When the NdMn₂Si₂(103) surface (I4/mmm) is calculated with r²SCAN, the specific surface energy is 1.24 J m⁻². When the AgCu₂AsTe₄(102) surface (I4̄2m) is calculated with r²SCAN+rVV10, the specific surface energy is 0.41 J m⁻². We ran r²SCAN+rVV10 on the La₂Pd₂O₇(211) surface (Fd3̄m) and found that its specific surface energy is 1.57 J m⁻². When the Na₂NiCrF₇(110) surface (Imma) is calculated with r²SCAN, the specific surface energy is 0.72 J m⁻². When the Ti₂VC₃(011̄2) surface (P3̄m1) is calculated with r²SCAN, the specific surface energy is 1.54 J m⁻². When the LaSi₂(101̄1) surface (P6/mmm) is calculated with r²SCAN, the specific surface energy is 0.70 J m⁻². When the (20-21) surface of Hf2AlC MAX phase (P63/mmc) is calculated with r²SCAN, the specific surface energy is 2.10 J m⁻². We ran r²SCAN+D4 on the 3R-Nb₂CS₂(0001) surface and found that its specific surface energy is 0.16 J m⁻². When the ZnB₂C₈N₈(011̄2) surface (P3̄m1) is calculated with r²SCAN+rVV10, the specific surface energy is 0.28 J m⁻². When the Zr₅Ga₃C(112̄1) surface (P6₃/mcm) is calculated with r²SCAN, the specific surface energy is 1.97 J m⁻². We ran r²SCAN+rVV10 on the MgZn2-type BaMg₂(0001) surface and found that its specific surface energy is 0.66 J m⁻². We ran r²SCAN+rVV10 on the Pt₅B₂(311) surface (C2/c) (remark: perhaps lowered by a distortion) and found that its specific surface energy is 1.86 J m⁻². When the BaAlBO₄(110) surface (Cm) is calculated with r²SCAN (remark: may be polar), the specific surface energy is 1.09 J m⁻². When the Sc₄As₃Se(011̄8) surface (R3̄m) is calculated with r²SCAN, the specific surface energy is 0.68 J m⁻². When the (101) surface of CdI2 (I-42d) is calculated with r²SCAN+rVV10 (remark: may be polar), the specific surface energy is 0.38 J m⁻². We ran r²SCAN on the (110) surface of Sr8Mn3N8 (C2/m) and found that its specific surface energy is 0.76 J m⁻². We ran r²SCAN on the La₂MgNi₂(101) surface (P4/mbm) (nonmagnetic calculation) and found that its specific surface energy is 0.96 J m⁻². We ran r²SCAN+rVV10 on the LaSbO₄(001) surface (P2₁/c) and found that its specific surface energy is 0.87 J m⁻². When the Co₃AlSi₅(111̄) surface (C2/c) (nonmagnetic calculation) is calculated with r²SCAN, the specific surface energy is 1.94 J m⁻². When the (110) surface of MgIn2S4 (P4122) is calculated with r²SCAN+rVV10, the specific surface energy is 0.77 J m⁻². We ran r²SCAN on the (211) surface of Cs16IF15 (Fm-3m) (remark: perhaps lowered by a distortion) and found that its specific surface energy is 0.11 J m⁻². When the Hg₄TeSe₃(110) surface (Pmn2₁) is calculated with r²SCAN+rVV10, the specific surface energy is 0.25 J m⁻². When the (112) surface of ScRh2Si (Cmcm) is calculated with r²SCAN, the specific surface energy is 1.82 J m⁻². We ran r²SCAN on the V₂Cr₃Si₃(301) surface (Ibam) and found that its specific surface energy is 2.22 J m⁻². When the In₃₁MoTe₁₆S₃₂(001) surface (Cm) is calculated with r²SCAN+rVV10 (remark: may be polar), the specific surface energy is 0.49 J m⁻². When the BaY₂S₄(100) surface (Pnma) is calculated with r²SCAN+rVV10, the specific surface energy is 0.79 J m⁻². We ran r²SCAN on the Ba₃GaN₃(101̄2) surface (P6₃/m) and found that its specific surface energy is 0.48 J m⁻². We ran r²SCAN+D4 on the (001) surface of GeTe (Pnma) and found that its specific surface energy is 0.30 J m⁻². When the Ta₅W₃(113) surface (P4/mmm) is calculated with r²SCAN, the specific surface energy is 3.24 J m⁻². When the (110) facet of naldrettite (Pd₂Sb) is calculated with r²SCAN, the specific surface energy is 0.95 J m⁻². When the (010) surface of TaPd5 (Cmmm) is calculated with r²SCAN, the specific surface energy is 1.38 J m⁻². When the Fe₃Ir₂(110) surface (C2/m) is calculated with r²SCAN, the specific surface energy is 2.57 J m⁻².